Computed values

[rev-vdW-DF2] an adatom of Ga on free-standing monolayer GaTe: most stable charge state for E_F at midgap = 1 e
[r²SCAN+rVV10] free-standing 1T-ZrS2 monolayer with Nb at the Zr site: most stable charge state for E_F at midgap = 1 e
[HSE06] a vacancy of Se beside a vacancy of Se across the layer in free-standing monolayer 2H-WSe2: most stable charge state for E_F at midgap = 0.00 e, q_max (stable charge states) = 0.00 e, most negative stable charge state = -1 e
[rev-vdW-DF2] Se_W substitutional impurity in unsupported Janus monolayer WSSe with 2H structure: most stable charge state for E_F at midgap = 0.00 e
[dielectric-dependent range-separated hybrid r²SCAN] interstitial In inside the layer of free-standing monolayer InSe: most stable charge state for E_F at midgap = 1 e, q_max (stable charge states) = 1 e, most negative stable charge state = -1 e
[r²SCAN+rVV10] free-standing 1T-SnS2 monolayer with Al at the Sn site: most stable charge state for E_F at midgap = -1 e
[rev-vdW-DF2] Pd on Te's site in free-standing monolayer 2H-MoTe2: most stable charge state for E_F at midgap = 0.00 e
[r²SCAN+rVV10] Mo vacancy in freestanding monolayer 2H-MoS2: most stable charge state for E_F at midgap = 0.00 e
[r²SCAN+rVV10] double sulfur vacancy on adjacent sites of one atomic plane in suspended monolayer 2H-WS2: most stable charge state for E_F at midgap = 0.00 e
[rev-vdW-DF2] free-standing GaS monolayer with an Sb adatom: most stable charge state for E_F at midgap = 0.00 e
[rev-vdW-DF2] isolated carbon adatom on an unsupported phosphorene monolayer: most stable charge state for E_F at midgap = 0.00 e
[dielectric-dependent range-separated hybrid r²SCAN] N_Se in free-standing monolayer GaSe (remark: a charge is only barely stable): most stable charge state for E_F at midgap = -1 e, q_max (stable charge states) = 1 e, most negative stable charge state = -1 e